Computed values

According to r2SCAN, the (1 3 0) ZrPdGa2 surface (Cmcm) has a work function of 4.09 eV.
According to r2SCAN, the (2 0 -1) Zr2TiN2 surface (C2/m) has a work function of 2.97 eV.
At the r2SCAN level, the (0 0 1) DyPdCd2 surface (Cmcm) shows a work function of 3.79 eV.
At the r2SCAN level, the (11-21) BaPd3Zn2 surface (P6/mmm) shows a work function of 3.36 eV.
At the PBEsol level, the (211) surface of B2 IrAl (Pm-3m) shows a work function of 4.89 eV.
According to PBEsol, the (1 1 1) L12 NbZn3 surface (Pm-3m) has a work function of 4.14 eV.
At the LDA level, the (1 3 0) LaPdIn2 surface (Cmcm) shows a work function of 3.79 eV.
According to r2SCAN, the (110) surface of CuAl8 (I4/mmm) has a work function of 4.47 eV.
At the r2SCAN level, the (1 5 0) ScGe2 surface (Cmcm) shows a work function of 4.30 eV.
At the r2SCAN level, the (11-22) Mn4FeGe3 surface (P-31m) shows a work function of 4.32 eV.
At the r²SCAN+rVV10 level, the (100) surface of Ba4As3 (I-43d) shows a work function of 2.29 eV.
According to PBEsol, the (10-12) surface of LaPdAs (P63/mmc) has a work function of 3.44 eV.
According to r2SCAN, the (2 1 0) Pd4AlSi surface (Pnma) has a work function of 4.75 eV.
According to r²SCAN+rVV10, the (11-20) CaZrNi2As2 surface (P63/mmc) (spin polarisation off) has a work function of 3.94 eV.
At the r2SCAN level, the (100) surface of Ca3NiPd (P21/m) (no spin) shows a work function of 2.85 eV.
According to r2SCAN, the (10-14) Ni2O3 surface (R-3c) has a work function of 6.45 eV.
According to r2SCAN, the (1 1 3) Ti2Pd9Sb surface (P4/mmm) has a work function of 4.86 eV.
According to r2SCAN, the (1 1 0) Ti2NbGa surface (Cmcm) has a work function of 4.03 eV.
According to r2SCAN, the (1 0 1) PrRhSi2 surface (Cmcm) has a work function of 4.08 eV.
According to r2SCAN, the (21-30) Sc2RuAl3 surface (P63/mmc) has a work function of 3.79 eV.
According to r2SCAN, the (212) surface of ZrMoN2 (Pnma) has a work function of 3.41 eV.
At the r2SCAN level, the (0 1 0) Hf3Co2Zn3 surface (Cmcm) shows a work function of 3.74 eV.
At the r2SCAN level, the (3 1 -1) Fe5Ge surface (C2/m) shows a work function of 3.84 eV.
At the r2SCAN level, the (1 1 0) AcAl12 surface (I4/mmm) shows a work function of 3.43 eV.
At the r2SCAN level, the (0 2 1) Y3Ni surface (Pnma) shows a work function of 3.21 eV.
According to r²SCAN+rVV10, the (100) surface of La3Mg7Sn4 (C2/m) has a work function of 3.10 eV.
According to r2SCAN, the (2 3 1) Ni4In surface (I4/m) has a work function of 4.52 eV.
At the r2SCAN level, the (001) surface of WCr2 (I4/mmm) (no spin) shows a work function of 3.75 eV.
According to r2SCAN, the (1 1 1) Ta2Cu surface (I4/mcm) has a work function of 4.21 eV.
At the r2SCAN level, the (0 0 1) Ta2Pd3 surface (I4/mmm) shows a work function of 4.22 eV.
At the r²SCAN+rVV10 level, the (2 0 1) La2ScSi2 surface (P4/mbm) shows a work function of 3.35 eV.
According to r²SCAN+rVV10, the (1 0 1) NdGaTe2 surface (Cmcm) has a work function of 3.48 eV.